DFT results

A free-standing 2D crystal of Bi2Br2HfZr (+1% biaxial strain in its plane) was studied in DFT-LDA, where its E_vac − EF equals 4.5 eV.
Within DFT (PBE), a free-standing 2D crystal of vanadium(IV) selenide (VSe2) (+0.5% biaxial strain in its plane) (remark: not the ground state) is found to have an E_vac − EF of 5.0 eV.
A sheet of NbSe2 (+0.75% biaxial strain in its plane) was studied in r2SCAN meta-GGA, where its E_vac − EF equals 5.7 eV.
Within DFT-LDA, a sheet of TaTe2 is found to have an E_vac − EF of 4.7 eV.
Within optB88-vdW, a free-standing 2D crystal of AlPSe2Te2 (remark: doubtful) is found to have an E_vac − EF of 5.3 eV.
Within r2SCAN meta-GGA, a sheet of TaS2 is found to have an E_vac − EF of 5.1 eV.
Within HSE06 hybrid DFT, a free-standing 2D crystal of SSeTi (remark: doubtful: the step to a band edge, which was taken from another method's bands, may not hold here) is found to have an E_vac − EF of 5.2 eV.
Within r2SCAN meta-GGA, a free-standing 2D crystal of tungsten(IV) telluride (WTe2) is found to have an E_vac − EF of 4.6 eV.
Within DFT (PBE), a free-standing 2D crystal of SeTeV (+3% uniaxial strain in its plane, at right angles to a shortest lattice vector, other dimensions held) (remark: doubtful) is found to have an E_vac − EF of 5.2 eV.
Within DFT (PBE), a free-standing 2D crystal of FeMnP2Te6 (remark: doubtful) is found to have an E_vac − EF of 4.5 eV.
Within r2SCAN meta-GGA, a free-standing 2D crystal of In2STe2 is found to have an E_vac − EF of 5.4 eV.
A free-standing 2D crystal of MoPdSe6Ti (-1.2% biaxial strain in its plane) was studied in vdW-DF-cx (remark: doubtful), where its E_vac − EF equals 5.3 eV.
A free-standing 2D crystal of MoNbS4 (+1% biaxial strain in its plane) was studied in DFT (PBE), where its E_vac − EF equals 6.0 eV.
Within rSCAN, a sheet of WS2 (+6% uniaxial strain along a shortest lattice vector, other dimensions held) is found to have an E_vac − EF of 6.0 eV.
Within PW91, a free-standing 2D crystal of GeInSbTe4 (remark: doubtful) is found to have an E_vac − EF of 5.1 eV.
A free-standing 2D crystal of elemental iodine (I) was studied in DFT-LDA, where its E_vac − EF equals 5.5 eV.